According to MACE-MPA-0 (machine-learned potential), cubic Ti2O3 (space group Ia-3) has a shear modulus (VRH average) of 36.35 GPa, a polycrystalline Young's modulus (Hill) of 101.6 GPa, a c11 of 211.9 GPa, a c12 of 143.3 GPa, a c44 of 37.77 GPa and a Poisson's ratio from the Hill-averaged bulk and shear moduli of 0.398. Experimentally, Ti2O3 (R-3c) has a shear modulus of 94.5 GPa. Experimentally, Ti2O3 (α-Al2O3 type, R-3c) has a Poisson's ratio of 0.303 (300 K, Hill average of single-crystal constants, ultrasonic pulse). At the MACE-MPA-0 (machine-learned potential) level, tetragonal AlGaIr4Fe2 (space group P4/mmm) shows a shear modulus (VRH average) of 55.10 GPa, a polycrystalline Young's modulus (Hill) of 153.7 GPa, a c11 of 362.8 GPa, a c12 of 132.7 GPa, a c13 of 231.5 GPa and a c33 of 265.4 GPa. According to MACE-MPA-0 (machine-learned potential), orthorhombic CdCa (space group Pnma) has a shear modulus (VRH average) of 12.87 GPa, a polycrystalline Young's modulus (Hill) of 33.39 GPa, a Poisson's ratio from the Hill-averaged bulk and shear moduli of 0.298, a v_L (polycrystal) of 3.256 km/s, a shear sound speed (polycrystalline) of 1.748 km/s and a Debye temperature derived from elastic moduli of 186.9 K. At the DFT (r2SCAN) level, monoclinic IrSbTe (space group P2_1/c) shows a shear modulus (VRH average) of 77.22 GPa, a polycrystalline Young's modulus (Hill) of 192.6 GPa, a Poisson's ratio from the Hill-averaged bulk and shear moduli of 0.247, a v_L (polycrystal) of 4.676 km/s, a shear sound speed (polycrystalline) of 2.709 km/s and a Debye temperature derived from elastic moduli of 313.7 K.